Calculated properties

According to optB88-vdW//r2SCAN+rVV10, the reaction [C4H11O3Si]* + Ru(tmm)(CO)3 → [C4H11O3Si]Ru(tmm)(CO)2* + CO (Ru(tmm)(CO)3 = tricarbonyl(trimethylenemethane)ruthenium) at a full inhibitor layer of butyltrihydroxysilane (bound by Si(nBu)(OH)3 → SiC4H11O3* + H*; 2.8 per nm²), less one molecule per cell, on methylated amorphous SiO₂ with 2.8 Si-CH₃/nm² and 1.4 OH/nm² (model of SiOCH) (A = 1.45 nm² per cell) (remark: not checked against measurements; an unconfirmed saddle; one patch of a glass that a learned potential made; the slab may have a lower form) has an energy of the transition state with respect to the separated reactants of 0.98 eV and a transition-state energy relative to the adsorbed state of 1.98 eV.